First-principles data

- ordered Cd0.5Hg0.5Te (I-42d), (110) surface, slab thickness = 13.8 Å: r2SCAN+D3(BJ)-ATM electron affinity (EA) 4.2 eV
- BiSbTe3 (R3m), sheet, 2 layers: HSE06 hybrid DFT (remark: doubtful) electron affinity (EA) 4.3 eV
- ordered CdS0.4Te0.6 (Imm2), (100) surface, slab thickness = 4.4 Å: HSE06 hybrid DFT electron affinity (EA) 3.3 eV
- BaLaFeO4 (I4mm), (100) surface, slab thickness = 3.8 Å: HISS (remark: doubtful: this k-mesh is coarse for a metal) electron affinity (EA) 1.5 eV
- Zr2TiS4Se2 (Cm), two-dimensional (2D) nanosheet, thickness of 2 layers: HSE03 (remark: doubtful) electron affinity (EA) 5.3 eV
- KAsSeO6 (P312), (11-20) surface, slab thickness = 4.8 Å: MS-B86bl electron affinity (EA) 3.2 eV
- W2Mo3Se10, S substituting for Se (site 2 of 5) in a sheet, 1 in 20: DFT (PBEsol) (remark: doubtful) electron affinity (EA) 3.7 eV
- Ba2SrS3 (P-3m1), (10-10) surface, slab thickness = 15.2 Å: DFT-LDA electron affinity (EA) 2.6 eV